DFT results

crystal  space group  case  method  remark  result
m-HfO2  -  substitutional Ba impurity at the Hf site paired with a substitutional W impurity at the Hf site, charge +1, spin 1/2, about C1 symmetry, nucleus: O with 3 Hf at 2.01 to 2.88 Å, 1 O at 2.03 Å and 1 Ba at 2.45 Å, 2.03 Å from the atom with the most spin  r²SCAN on HSE06 geometries  a lower, rearranged state exists; in a test radical the isotropic part was over 25% off the all-electron value  isotropic hyperfine interaction with the oxygen-17 nucleus -84.2 MHz; ¹⁷O anisotropic hfi parameter (A∥ − a)/2 -68.8 MHz
alpha-Al2O3  #167  substitutional Cl impurity at the O site paired with a substitutional Si impurity at the Al site, charge -1, spin 1/2, about C1 symmetry, nucleus: O with 1 Si at 1.87 Å and 3 Al at 1.88 to 1.95 Å, 1.87 Å from the atom with the most spin  PBEsol on HSE06 geometries  -  isotropic hyperfine interaction with the oxygen-17 nucleus -20.2 MHz; ¹⁷O anisotropic hfi parameter (A∥ − a)/2 -5.68 MHz; eQV_zz/h at the ¹⁷O nucleus -1.72 MHz; Voronoi atomic spin population ρ 0.044 electrons
m-ZrO2  -  substitutional Mg impurity at the Zr site paired with a substitutional Ta impurity at the Zr site, charge 0, spin 1/2, about C1 symmetry, nucleus: O with 2 Zr at 2.02 Å and 1 Mg at 2.12 Å, 2.73 Å from the atom with the most spin  HSE06  this charge is never the stable one  isotropic hyperfine interaction with the oxygen-17 nucleus -5.85 MHz; ¹⁷O anisotropic hfi parameter (A∥ − a)/2 -5.76 MHz; eQV_zz/h at the ¹⁷O nucleus 1.06 MHz; EFG asymmetry parameter η 0.20; Voronoi atomic spin population ρ 0.031 electrons; atomic s spin population ρs (PAW sphere) 0.001 electrons